RuTi [Pm-3m], Os migration by the vacancy mechanism, on Ru's site, paired with a vacancy of Ru; DFT (r2SCAN); net atomic charge of Os from Bader analysis, lowest-energy state: -2.01 e; m_Os, lowest-energy state: 0 μ_B; relaxation volume in the lowest-energy state: -3.1 Å3; shortest Os-Ti distance in the lowest-energy state: 2.63 Å; shortest Os-Ru distance in the lowest-energy state: 3.07 Å
NiAl [Pm-3m], Os migration by the vacancy mechanism, on Ni's site, paired with a vacancy of Ni; DFT (r2SCAN); net atomic charge of Os from Bader analysis, lowest-energy state: -3.78 e; m_Os, lowest-energy state: 0 μ_B; relaxation volume in the lowest-energy state: 1.5 Å3; shortest Os-Al distance in the lowest-energy state: 2.52 Å; shortest Os-Ni distance in the lowest-energy state: 2.86 Å
iridium monosilicide [Pnma, orthorhombic], osmium hopping between interstitial positions, axes b < a < c; DFT (r2SCAN); QTAIM (Bader) net atomic charge of Os at the saddle point: -0.77 e; local magnetic moment on Os in the transition state: 0 μ_B; saddle-point relaxation volume: 18.1 Å3; d_min(Os-Si) at the TS: 2.29 Å; d_min(Os-Ir) at the TS: 2.54 Å
tantalum carbide [Fm-3m, cubic], osmium hopping between interstitial positions; DFT (r2SCAN); net atomic charge of Os from Bader analysis, lowest-energy state: 0.00 e; m_Os, lowest-energy state: 0 μ_B; relaxation volume in the lowest-energy state: 26.6 Å3; shortest Os-C distance in the lowest-energy state: 1.98 Å; shortest Os-Ta distance in the lowest-energy state: 2.24 Å